DFT results

At the DFT (PBE) level, GdNa<sub>3</sub>Br<sub>6</sub> (#146) (+1.5% strain along the [0001] axis, no transverse cell relaxation) shows a magnetic moment of 0.70 μB per atom. According to DFT (PBE), VSnS4 (Imma) has a magnetic moment of 0.16 μB per atom. At the DFT (PBEsol) level, AlB2-type CrB<sub>2</sub> shows a magnetic moment of 0.32 μB per atom. According to DFT (PBE), Ni<sub>2</sub>PtFe<sub>2</sub> (#8) has a magnetic moment of 1.41 μB per atom.